1. IrB (No. 194): r²SCAN unit-cell parameter a 3.483 Å, length of lattice vector c 3.994 Å, density 16.07 g cm⁻³, mean NN distance 2.121 Å